Ga3AsP2O12 in C2, +1.6% biaxial strain in the (100) plane by DFT (r2SCAN) (remark: without LO-TO splitting) -> top optical phonon 1184 cm⁻¹